WC predicts that a sheet of Sn2GeS2Se4 has a mean electron effective mass of 0.36 m_e. r2SCAN gives cubic SiSn (I213, cubic) a volume of 24.6 Å³/atom. r²SCAN+SOC gives NbMoO4 (I-4m2) a density of states within about 0.4 eV of the Fermi level of 0.268 states/eV per atom. r2SCAN gives orthorhombic Cd6Se4TeS (C222, orthorhombic) a mean electron effective mass of 0.10 m_e.